DFT results

SrPd6Ge4 (P-6m2) | r2SCAN meta-GGA | field gradient Vzz (Sr) -1.60 ×10²¹ V/m² | field gradient's asymmetry (Sr) 0.00 | quadrupole coupling size (Sr) 11.8 MHz | highest NQR line (Sr) 1.97 MHz